Simulation summary

* K$_2$PbSnAs$_2$ (space group P3m1): PET-OMat-S (machine-learned potential) average volume per atom 33.8 Å3/atom